Calculated properties

When vacancy-mediated rhodium diffusion in RuTi (Pm-3m, #221) (starting from Rh on Ti's site and a vacancy of Ti, whose lowest pair has Rh moved to Ru's site) is calculated with r2SCAN, the Bader charge of Rh (in the lowest state) is -1.22 e, the magnetic moment of Rh (in the lowest state) is 0 μB, the relaxation volume (in the lowest state) is -7.7 Å³, the shortest Rh-Ti distance (in the lowest state) is 2.61 Å and the shortest Rh-Ru distance (in the lowest state) is 2.70 Å.